HfTiN2 (P-6m2), +2.25% shear strain between [11-20] and [1-100] by DFT (r2SCAN) => mean distance to the nearest neighbour 2.166 Å, shortest distance from Ti to its first shell of neighbours 2.152 Å, longest distance from Ti to its first shell of neighbours 2.193 Å
magnesium metagermanate (R-3), on the lattice of MgSnO3 by DFT (PBE) => mean distance to the nearest neighbour 2.021 Å, mean distance from the Ge site to its 6 nearest neighbours 2.009 Å
WMo3SeTe7 (Pm), +1% uniaxial strain along [100], other dimensions held by PBE+D3(BJ) => mean distance to the nearest neighbour 2.711 Å, shortest distance from Se to its first shell of neighbours 2.633 Å, longest distance from Se to its first shell of neighbours 2.688 Å
vanadium ditelluride, free-standing 2D crystal, +2.25% uniaxial strain in its plane, at right angles to a shortest lattice vector by DFT (PBE) => mean distance to the nearest neighbour 2.708 Å, height between the outermost atoms 3.439 Å, shortest distance from Te to its first shell of neighbours 2.708 Å, longest distance from Te to its first shell of neighbours 2.728 Å, transverse strain in the plane -0.433 %
InGaAsSb (Pmm2), on the lattice of InAlAsSb by DFT (PBE) => mean distance to the nearest neighbour 2.621 Å, mean distance from the Ga site to its 4 nearest neighbours 2.619 Å
hafnium oxide (P42/mnm), on the lattice of TiO2 by DFT (r2SCAN) => mean distance to the nearest neighbour 1.949 Å, mean distance from the Hf site to its 6 nearest neighbours 1.962 Å
CaSb2O6 (P-31m), on the lattice of PbSb2O6 by DFT (PBE) => mean distance to the nearest neighbour 2.098 Å, mean distance from the Ca site to its 6 nearest neighbours 2.565 Å
InAlAsSb (R3m), on the lattice of InGaAsSb by DFT (PBE) => mean distance to the nearest neighbour 2.585 Å, mean distance from the Al site to its 4 nearest neighbours 2.638 Å
SnCuO2, free-standing 2D crystal, +2.4% uniaxial strain in its plane, at right angles to a shortest lattice vector by DFT (PBE) => mean distance to the nearest neighbour 2.030 Å, height between the outermost atoms 1.518 Å, shortest distance from O to its first shell of neighbours 1.939 Å, longest distance from O to its first shell of neighbours 1.994 Å, transverse strain in the plane -1.092 %
silver indium oxide (R-3m), on the lattice of NaInO2 by DFT (PBE) => mean distance to the nearest neighbour 2.283 Å, mean distance from the Ag site to its 6 nearest neighbours 2.518 Å
Co3N4 (Fd-3m), on the lattice of Co3O4 by DFT (PBE) (remark: doubtful) => mean distance to the nearest neighbour 1.881 Å, mean distance from the N site to its 4 nearest neighbours 1.940 Å
Sn3S4Se2, free-standing 2D crystal, +1.5% uniaxial strain in its plane, at right angles to a shortest lattice vector, other dimensions held by DFT (PBEsol) => mean distance to the nearest neighbour 2.604 Å, height between the outermost atoms 3.246 Å, shortest distance from Sn to its first shell of neighbours 2.574 Å, longest distance from Sn to its first shell of neighbours 2.712 Å
CdZnCl4, sheet, +1% biaxial strain in its plane by DFT (PBE) => mean distance to the nearest neighbour 2.532 Å, height between the outermost atoms 2.807 Å, shortest distance from Cl to its first shell of neighbours 2.489 Å, longest distance from Cl to its first shell of neighbours 2.664 Å
Hf2Ti3SiCN3 (Imm2), on the lattice of Hf2Zr3SiCN3 by DFT (PBEsol) => mean distance to the nearest neighbour 2.169 Å, mean distance from the Ti site to its 6 nearest neighbours 2.379 Å
Sr2HfTiO6 (Amm2), +1.5% shear strain between [001] and [100] by DFT (r2SCAN) => mean distance to the nearest neighbour 2.090 Å, shortest distance from Hf to its first shell of neighbours 2.010 Å, longest distance from Hf to its first shell of neighbours 2.075 Å
ZrCuHg2 (F-43m), +3% biaxial strain in the (001) plane, other dimensions held by DFT (r2SCAN) => mean distance to the nearest neighbour 2.956 Å, shortest distance from Zr to its first shell of neighbours 2.956 Å, longest distance from Zr to its first shell of neighbours 2.956 Å
GeSiO4 (P21), -1.2% biaxial strain in the (100) plane by DFT (PBE) (remark: doubtful) => mean distance to the nearest neighbour 1.685 Å, shortest distance from Ge to its first shell of neighbours 1.768 Å, longest distance from Ge to its first shell of neighbours 1.781 Å
AlGaO3 (R-3), +3% biaxial strain in the (0001) plane, other dimensions held by DFT (PBEsol) => mean distance to the nearest neighbour 1.929 Å, shortest distance from Al to its first shell of neighbours 1.922 Å, longest distance from Al to its first shell of neighbours 1.995 Å
ReSSe (P-3m1), on the lattice of WSSe by PBE+D3(BJ) => mean distance to the nearest neighbour 2.437 Å, mean distance from the Re site to its 6 nearest neighbours 2.473 Å
Ga3AlAs4 (Amm2), +2.25% shear strain between [100] and [010] by DFT (PBEsol) => mean distance to the nearest neighbour 2.461 Å, shortest distance from As to its first shell of neighbours 2.457 Å, longest distance from As to its first shell of neighbours 2.466 Å
GaSbI (P-3m1), on the lattice of GaBiI by PBE+D3(BJ) => mean distance to the nearest neighbour 2.957 Å, mean distance from the Sb site to its 9 nearest neighbours 3.222 Å
zinc-blende gallium arsenide (F-43m), +2% uniaxial strain along [111], other dimensions held by DFT (PBEsol) => mean distance to the nearest neighbour 2.462 Å, shortest distance from Ga to its first shell of neighbours 2.462 Å, longest distance from Ga to its first shell of neighbours 2.483 Å
B4N2AsP (P1), +2% uniaxial strain along [001], other dimensions held by DFT (PBEsol) => mean distance to the nearest neighbour 1.628 Å, shortest distance from P to its first shell of neighbours 1.898 Å, longest distance from P to its first shell of neighbours 2.019 Å
TaNbAsP (P3m1), +3.6% shear strain between [11-20] and [0001] by DFT (PBE) => mean distance to the nearest neighbour 2.527 Å, shortest distance from As to its first shell of neighbours 2.593 Å, longest distance from As to its first shell of neighbours 2.684 Å